Mg-Zn-Ga compound Mg4Zn3Ga (space group R-3m) by r2SCAN → cell volume per atom 17.7 Å³ per atom